{"compound": "Ir(111), with a quarter layer of O in fcc hollows (2×2)", "system": "surface Ir atom (bonded to 9 Ir, and to O of the adsorbate; 1.2 Å below the adsorbate-free surface's top heavy atom; one of 2 alike) beside intact adsorbed hexafluoroacetylacetone (enol), coverage 0.98 per nm²", "method": "RPBE ΔSCF on r²SCAN+rVV10 geometries", "remark": "its lab check passed, but had no case like this; a bond of the surface opens", "Ir 4f7/2 XPS peak position on a Fermi-referenced binding-energy scale calibrated with one measured line [eV]": 60.51, "ΔEB(Ir 4f7/2) relative to the substrate line [eV]": -0.30}